First-principles data

r2SCAN+rVV10 predicts that Cs2Ag3TeBr3 [P21] has a net moment of 0.00 μB/atom.
DFT (r2SCAN) gives BaHfSi3O9 [P-6c2] a net moment of 0.00 μB/atom.
DFT (r2SCAN) predicts that KNb2S4 [Pmm2] has a net moment of 0.00 μB/atom.
r2SCAN+rVV10 gives Ta7Nb2Bi [C2/m] a net moment of 0.00 μB/atom.
r2SCAN+rVV10 gives wurtzite AlSb [P63mc] a net moment of 0.00 μB/atom.
DFT (r2SCAN) predicts that Lu2TeO6 [P321] has a net moment of 0.00 μB/atom.
DFT (r2SCAN) gives Ni5Al [P2/m] (remark: the magnetic order is undecided) a net moment of 0.00 μB/atom.
r2SCAN+rVV10 predicts that KErTe2 [R-3m] (remark: 4f moments left out) has a net moment of 0.00 μB/atom.